Calculated properties

When chlorine incorporated on the oxygen sublattice in delafossite silver indium oxide (1 in 14) is calculated with PBEsol, the lattice parameter a is 3.318 angstrom, the c lattice constant is 19.26 angstrom, the ⟨dNN⟩ (dopant site, 4-fold coordination) is 2.535 angstrom and the change in average atomic volume is 4.426 %. We ran r²SCAN on a (001)-oriented surface of MgO (magnesia) (10.5 Å film) and found that its electron affinity (EA) is 1.15 eV. As measured, MgO (Fm-3m) has an electron affinity of 1 eV. We ran PBE on a substitutional scandium dopant (14-fold site) in Ti (titanium) [Cmmm, orthorhombic] (under +3% of biaxial strain in the (10-10) plane, 1 in 36) and found that its energy of substitution is 0.06 eV. When TiSi5C6 [P3m1] is calculated with PBEsol, the lattice parameter a is 3.112 angstrom and the c lattice constant is 15.37 angstrom. We ran PBE on a (111)-oriented surface of Cu3Au-type Pd3Sn (7.0 Å film) and found that its surface energy is 1.10 J/m². We ran PBEsol on SiGe3O8 [C2] (remark: doubtful: it includes the strain energy of another functional's geometry) and found that its ΔE_mix vs. P41212 SiO2 and P41212 GeO2 is 6.906 meV per atom. When a (11-20)-oriented surface of HfWN2 [P-6m2, hexagonal] (8.8 Å film) is calculated with PBE, the average distance from each atom to its closest neighbor is 2.129 angstrom, the film thickness measured between the outermost atomic centers is 7.553 angstrom and the closest atom–atom distance is 2.018 angstrom. When ScInGa2O6 [R3, rhombohedral] is calculated with SevenNet-l3i5 (machine-learned potential), the bulk modulus B0 is 160 GPa. We ran AM05 on a (001)-oriented surface of alpha-iron (9.8 Å film) (remark: doubtful: it includes the strain energy of another functional's geometry) and found that its surface energy is 3.20 J/m². When Fe (Im-3m) is measured, the mean surface energy is 2 J/m² (rounded value). We ran HSE06@PBE on a (100)-oriented surface of CsRbGa2S4 [C2, monoclinic] (17.7 Å film) and found that its IP is 5.81 eV. When the (110) surface of zinc-blende AlP [F-43m] (5.8 Å film) is calculated with PBE, the surface energy is 0.95 J/m². We ran PBE on Ta3NbC3 [Cm] and found that its near-Fermi-level density of states (DOS, window half-width ≈ 0.4 eV) is 0.317 states/eV per atom.